transition-state theory on rev-vdW-DF2//r²SCAN+rVV10 predicts that the reaction Ru(tmm)(CO)3 → Ru(tmm)(CO)2* + CO* (Ru(tmm)(CO)3 = tricarbonyl(trimethylenemethane)ruthenium) at a full inhibitor layer of benzotriazole (bound by benzotriazole → C6H5N3*; 1.9 per nm²) on clean ruthenium (0001) surface (1.57 nm² periodic slab, gas held at 10 Pa) (remark: not checked against measurements; from a constrained structure, not a true saddle; the inhibitors move aside, over an unknown barrier; with estimated vibrations) has a log₁₀ of the net reaction rate per surface site (s⁻¹) at 150 °C, side reactions ignored of 4.2, a log₁₀ of the net reaction rate per surface site (s⁻¹) at 250 °C, side reactions ignored of 4.2 and a log₁₀ of the net reaction rate per surface site (s⁻¹) at 350 °C, side reactions ignored of 3.3.

transition-state theory on r²SCAN+rVV10 predicts that the reaction C-H* + RuO4 → C-(RuO4·H)* at a full inhibitor layer of butanoic acid (bound by nPrCOOH + OH* → C4H7O2* + H2O; 0.7 per nm²) on methylated amorphous SiO2 with 2.8 Si-CH3/nm² and 1.4 OH/nm² (model of SiOCH) (1.45 nm² periodic slab, gas held at 10 Pa) (remark: not checked against measurements; one patch of a glass that a learned potential made; the slab may have a lower form; with estimated vibrations) has a log₁₀ of the net reaction rate per surface site (s⁻¹) at 150 °C, side reactions ignored of -9.1, a log₁₀ of the net reaction rate per surface site (s⁻¹) at 250 °C, side reactions ignored of -7.3 and a log₁₀ of the net reaction rate per surface site (s⁻¹) at 350 °C, side reactions ignored of -6.6.

transition-state theory on rev-vdW-DF2//r²SCAN+rVV10 gives the reaction [I]* + HfCp(NMe2)3 → NMe2* + [I]Hf(C5H5)(NMe2)2 (HfCp(NMe2)3 = (cyclopentadienyl)tris(dimethylamido)hafnium) at a full inhibitor layer of iodoethane (bound by EtI → C2H5* + I*; 2.7 per nm²) on clean copper (111) surface (1.48 nm² periodic slab, gas held at 10 Pa) (remark: not checked against measurements; from a constrained structure, not a true saddle; with estimated vibrations) a log₁₀ of the net reaction rate per surface site (s⁻¹) at 150 °C, side reactions ignored of -18.2, a log₁₀ of the net reaction rate per surface site (s⁻¹) at 250 °C, side reactions ignored of -15.2 and a log₁₀ of the net reaction rate per surface site (s⁻¹) at 350 °C, side reactions ignored of -13.2.

transition-state theory on optB88-vdW//r²SCAN+rVV10 predicts that the reaction [C2H2N3]H* + MoCl5 → [C2H2N3]MoCl4* + HCl at a full inhibitor layer of 1,2,4-triazole (bound by triazole + OH* → C2H2N3* + H2O; 2.7 per nm²) on a-Al2O3 (7.2 OH/nm²) (1.11 nm² periodic slab, gas held at 10 Pa) (remark: not checked against measurements; one patch of a glass that a learned potential made; the slab has a lower form; with estimated vibrations) has a log₁₀ of the net reaction rate per surface site (s⁻¹) at 250 °C, side reactions ignored of -13.3, a log₁₀ of the net reaction rate per surface site (s⁻¹) at 400 °C, side reactions ignored of -8.2 and a log₁₀ of the net reaction rate per surface site (s⁻¹) at 550 °C, side reactions ignored of -6.7.

transition-state theory on r²SCAN+rVV10 gives the reaction O-[C3H9Si]* + HfI4 → O-HfI3* + [C3H9Si]I at a full inhibitor layer of (dimethylamino)trimethylsilane (bound by SiMe3(NMe2) + H* → SiC3H9* + C2H7N; 2.5 per nm²) on a-HfO2 (6.7 OH/nm²) (1.19 nm² periodic slab, gas held at 10 Pa) (remark: not checked against measurements; from a constrained structure, not a true saddle; one patch of a glass that a learned potential made; with estimated vibrations) a log₁₀ of the net reaction rate per surface site (s⁻¹) at 150 °C, side reactions ignored of -1.0, a log₁₀ of the net reaction rate per surface site (s⁻¹) at 250 °C, side reactions ignored of -1.2 and a log₁₀ of the net reaction rate per surface site (s⁻¹) at 350 °C, side reactions ignored of -1.3.

transition-state theory on r²SCAN+rVV10 gives the reaction MoF6 → MoF5* + F* (opening one of the surface's Si-N bonds) on Si3N4 (amorphous, 4.3 F and 4.3 NH per nm² of surface) (1.16 nm² periodic slab, gas held at 10 Pa) (remark: this method missed its lab check on sticking probabilities; a higher saddle may lie on the way; its edge-sharing tetrahedra may be unusually reactive; no saddle was found; one patch of a glass that a learned potential made; the product can fall back, so it assumes a further step that takes 1 s; the slab has a lower form) a log₁₀ of the net reaction rate per surface site (s⁻¹) at 150 °C, side reactions ignored of 0.5, a log₁₀ of the net reaction rate per surface site (s⁻¹) at 250 °C, side reactions ignored of -2.0, a log₁₀ of the net reaction rate per surface site (s⁻¹) at 350 °C, side reactions ignored of -3.7 and a log₁₀ of the net reaction rate per surface site (s⁻¹) at 450 °C, side reactions ignored of -4.9.

transition-state theory on optB88-vdW//r²SCAN+rVV10 predicts that the reaction Mo(NtBu)2(NMe2)2 → Mo(NtBu)2(NMe2)* + NMe2* (Mo(NtBu)2(NMe2)2 = bis(tert-butylimido)bis(dimethylamido)molybdenum) at a full inhibitor layer of pyridine (bound by pyridine → C5H4N* + ½ H2; 4.6 per nm²), less one molecule per cell, on clean molybdenum (110) surface (1.54 nm² periodic slab, gas held at 10 Pa) (remark: not checked against measurements; from a constrained structure, not a true saddle; its electronic state is in doubt; the top may be a constrained point on the way into the layer; with estimated vibrations) has a log₁₀ of the net reaction rate per surface site (s⁻¹) at 150 °C, side reactions ignored of -20.5, a log₁₀ of the net reaction rate per surface site (s⁻¹) at 250 °C, side reactions ignored of -17.8 and a log₁₀ of the net reaction rate per surface site (s⁻¹) at 350 °C, side reactions ignored of -17.2.

transition-state theory on r²SCAN+rVV10 gives the reaction [C2H5S]* + Mo(CO)6 → [C2H5S]Mo(CO)5* + CO at a full inhibitor layer of ethanethiol (bound by EtSH → C2H5S* + ½ H2; 6.1 per nm²) on bare W(110) (1.48 nm² cell, gas at 10 Pa) (remark: not checked against measurements; from a constrained structure, not a true saddle; the final products' energy is unknown; with estimated vibrations) a log₁₀ of the net reaction rate per surface site (s⁻¹) at 150 °C, side reactions ignored of -51.4, a log₁₀ of the net reaction rate per surface site (s⁻¹) at 250 °C, side reactions ignored of -42.1 and a log₁₀ of the net reaction rate per surface site (s⁻¹) at 350 °C, side reactions ignored of -35.7.

transition-state theory on rev-vdW-DF2//r²SCAN+rVV10 gives the reaction HfCl4 → HfCl3* + Cl* at a full inhibitor layer of ethanol (bound by EtOH → C2H5O* + ½ H2; 6.7 per nm²) on bare TiN(100) surface (1.78 nm² periodic slab, gas held at 10 Pa) (remark: not checked against measurements; from a constrained structure, not a true saddle; the top may be a constrained point on the way into the layer; with estimated vibrations) a log₁₀ of the net reaction rate per surface site (s⁻¹) at 150 °C, side reactions ignored of -14.7, a log₁₀ of the net reaction rate per surface site (s⁻¹) at 250 °C, side reactions ignored of -11.9 and a log₁₀ of the net reaction rate per surface site (s⁻¹) at 350 °C, side reactions ignored of -10.7.